DFT results

DFT (PBEsol) predicts that orthorhombic ordered Ta₀.₅Nb₀.₅As₀.₅P₀.₅ [Imm2, orthorhombic] (+2.4% biaxial strain in the (001) plane) has a mean density of states in a window of roughly ±0.2 eV centred on E_F of 0.186 states/eV per atom.
DFT (PBE) gives a free-standing 2D crystal of NbS₂ (on the lattice of NbSe2) a workfunction of 6.14 eV.
GLLB-SC predicts that defect chalcopyrite Ga₂ZnSe₄ [I-4, tetragonal] has a directionally averaged hole effective mass (harmonic mean) of 0.351 mₑ.
DFT (PBE) gives LiZnP [F-43m] (-1% biaxial strain in the (001) plane) a directionally averaged hole effective mass (harmonic mean) of 0.223 mₑ.
In experiments on SnBaO3 (cubic perovskite, Pm-3m), the highest zone-centre phonon is 723 cm⁻¹ (single crystal, LO3 mode, flux-grown, far-IR spectroscopy). CHGNet 0.3.0 (machine-learned potential) gives cubic SnBaO₃ [Pm-3m, cubic] (+1% uniaxial strain along [111], other dimensions held) (remark: without LO-TO splitting) a top zone-centre optical mode of 497 cm⁻¹.
MACE-MPA-0 (machine-learned potential) gives Th2SbO2I [P4mm] a volume of 21.7 A^3/atom.
GFN1-xTB (tight binding) gives tetragonal Ge₃C [P-4m2, tetragonal] (remark: without LO-TO splitting) a top zone-centre optical mode of 441 cm⁻¹.
DFT (r2SCAN) predicts that Zr2CB [P4/mmm] (on the lattice of Zr2CN) has a theoretical bandgap of 0.00 eV.
DFT (PBEsol) gives orthorhombic GeZrO₃ [Amm2, orthorhombic] a theoretical minimum direct band gap of 2.942 eV.
DFT (PBE) predicts that trigonal TiCaO₂Se [P3m1, trigonal] has a lattice parameter a of 3.630 angstrom, a lattice parameter c of 6.634 angstrom, a ρ_calc of 4.363 g/cc and a mean NN distance of 2.164 angstrom.
DFT-LDA predicts that a free-standing 2D crystal of TiZrPtS₆ has a directionally averaged hole effective mass (harmonic mean) of 0.390 mₑ.
revTPSS predicts that tetragonal ordered Sc₀.₆In₀.₄N [I4/mmm, tetragonal] (-3% biaxial strain in the (001) plane, other dimensions held) has an E_strained − E_unstrained of 38.84 meV atom⁻¹ and a ⟨σ_∥⟩ (tension positive) of -17.34 GPa.
DFT-LDA gives monoclinic CoMnSb₂As₂ [Pm, monoclinic] (at 12 GPa) a volume of 16.0 A^3/atom.
GFN1-xTB (tight binding) predicts that trigonal B₃InN₂As₂ [P3m1, trigonal] has a volume of 12.1 A^3/atom.
DFT (PBEsol) gives rhombohedral Pd₃In₂Ge [R-3m, rhombohedral] a mean density of states in a window of roughly ±0.2 eV centred on E_F of 0.454 states/eV per atom.
DFT (PBEsol) gives monoclinic HfSi₃O₈ [P2/m, monoclinic] a directionally averaged hole effective mass (harmonic mean) of 1.613 mₑ.
DFT-LDA gives monoclinic ordered PbSn₄Se₂.₅Te₂.₅ [Cm, monoclinic] a volume of 28.6 A^3/atom.
SevenNet-l3i5 (machine-learned potential) gives hexagonal Al₃TaHfC₄ [P-6m2, hexagonal] (+1.6% uniaxial strain along [1-100], other dimensions held) an E_strained − E_unstrained of 3.230 meV atom⁻¹ and a uniaxial stress (+ tensile, − compressive) of 5.567 GPa.
DFT (r2SCAN) gives trigonal CrMo₂Hf₃N₆ [P3m1, trigonal] (remark: not the ground state; doubtful: it includes the strain energy of another functional's geometry) a formation enthalpy of -0.96 eV/atom.
CHGNet 0.3.0 (machine-learned potential) predicts that orthorhombic ordered AgCoAl₀.₅Ga₀.₅O₃ [Pmm2, orthorhombic] (+2.4% biaxial strain in the (001) plane) (remark: not the ground state; doubtful: it relaxed to a cell whose proportions differ from the given one's by over 8%) has an E_strained − E_unstrained of 7.420 meV atom⁻¹ and a ⟨σ_∥⟩ (tension positive) of 3.960 GPa.
DFT-LDA gives rhombohedral ordered Cd₀.₅Zn₀.₅SnO₃ [R3, rhombohedral] (-1.5% biaxial strain in the (10-10) plane) a ⟨σ_∥⟩ (tension positive) of -3.575 GPa.
DFT (PBE) gives tetragonal Zr₂LaKO₆ [I-42m, tetragonal] (+4.5% biaxial strain in the (100) plane, other dimensions held) a directionally averaged hole effective mass (harmonic mean) of 1.454 mₑ.
PET-OMat-S (machine-learned potential) predicts that trigonal ordered Hg₀.₅Zn₀.₅S [P3m1, trigonal] has a c44 of 22.49 GPa.
hybrid DFT (HSE06) gives trigonal SnVTe₄ [P3m1, trigonal] (spins alternating (10-10) planes) a theoretical bandgap of 0.00 eV.